First-principles data

## hexafluoroacetylacetone (enol) adsorbed on fluorinated bixbyite Y2O3(111), with 3.1 bridging F per nm², coverage 0.52 per nm², reacted: split into C5HO2F6 (on Y) and H (on O), 1 O-H bond opened
ωB97M-V//r2SCAN+rVV10 results
remark: not checked against measurements; other products may be lower
ΔE$_{ads}$, reactive, from the gas phase (exothermic < 0): -3.08 eV

## SiH$_2$I$_2$(a) → SiHI$_2$(a) + H(a) on Si-terminated Mo$_3$Si(110) predosed to a coverage of 7.4 Br atoms/nm², A = 1.35 nm²
RPBE//rev-vdW-DF2 results
remark: not checked against measurements; the layer rearranges into a higher form than its reference, and a lower one may exist; an adsorbed state may be short-lived
reaction energy with each species adsorbed separately: 1.82 eV